HSE predicts that Al-site W in ordered AlSb₀.₅As₀.₅ in P4̄m2 (ordered alloy) has a zero phonon line (hole capture at charge 0) of 0.76 eV, a relaxation energy (hole capture at charge 0) of 0.22 eV, a mean phonon energy (hole capture at charge 0) of 26 meV, a lower bound on the Huang Rhys factor (hole capture at charge 0) of 8.2, a classical barrier to nonradiative capture (hole capture at charge 0) of 0.34 eV and an emission peak if radiative (hole capture at charge 0) of 0.54 eV. DD-RSH-CAM gives a Pd interstitial defect in ordered Mg₀.₁₂₅Zn₀.₈₇₅Se in F4̄3m (ordered alloy) (remark: a lower state may be missing; this method missed its lab check on levels) a zero phonon line (electron capture at charge +1) of 1.85 eV, a relaxation energy (electron capture at charge +1) of 0.46 eV, an emission peak if radiative (electron capture at charge +1) of 1.38 eV and an emission width at 300 K (electron capture at charge +1) of 0.37 eV. HSE predicts that Ru on Bi's site in rhombohedral Bi2Te3 in R-3m (remark: this method missed its lab check on levels) has a zero phonon line (electron capture at charge 0) of 0.54 eV, a relaxation energy (electron capture at charge 0) of 0.10 eV, an emission peak if radiative (electron capture at charge 0) of 0.44 eV and an emission width at 300 K (electron capture at charge 0) of 0.17 eV. HSE predicts that Si-site W in zircon-type hafnium silicate has a zero phonon line (electron capture at charge +2) of 3.82 eV, a relaxation energy (electron capture at charge +2) of 1.36 eV, a mean phonon energy (electron capture at charge +2) of 89 meV, a lower bound on the Huang Rhys factor (electron capture at charge +2) of 15.3, a classical barrier to nonradiative capture (electron capture at charge +2) of 1.12 eV and an emission peak if radiative (electron capture at charge +2) of 2.46 eV. r2SCAN+rVV10 with HSE06 band edges gives Mo-site Pb in 3R-molybdenum disulfide in R3m a zero phonon line (hole capture at charge -2) of 0.89 eV, a relaxation energy (hole capture at charge -2) of 0.03 eV and an emission width at 300 K (hole capture at charge -2) of 0.10 eV. r2SCAN with HSE06 band edges gives Zn-site Co in zinc-blende ZnS in F4̄3m (remark: this method missed its lab check on levels) a zero phonon line (hole capture at charge -1) of 2.74 eV, a relaxation energy (hole capture at charge -1) of 0.28 eV, a mean phonon energy (hole capture at charge -1) of 26 meV, a lower bound on the Huang Rhys factor (hole capture at charge -1) of 10.7, a classical barrier to nonradiative capture (hole capture at charge -1) of 5.42 eV and an emission width at 300 K (hole capture at charge -1) of 0.29 eV. HSE gives a Mn interstitial defect in ordered In₀.₂₅Al₀.₇₅P in P4̄3m (ordered alloy) (remark: a lower state may be missing; this method missed its lab check on levels) a zero phonon line (hole capture at charge +1) of 1.57 eV, a relaxation energy (hole capture at charge +1) of 0.20 eV, an emission peak if radiative (hole capture at charge +1) of 1.37 eV and an emission width at 300 K (hole capture at charge +1) of 0.26 eV. DD-RSH-CAM predicts that C on Ga's site in GaAl3P4 in P-43m (an ordered alloy) (remark: a charge may not be stable; this method missed its lab check on levels) has a zero phonon line (hole capture at charge 0) of 1.79 eV, a relaxation energy (hole capture at charge 0) of 0.17 eV, a mean phonon energy (hole capture at charge 0) of 49 meV, a lower bound on the Huang Rhys factor (hole capture at charge 0) of 3.5, a classical barrier to nonradiative capture (hole capture at charge 0) of 3.78 eV and an emission peak if radiative (hole capture at charge 0) of 1.62 eV.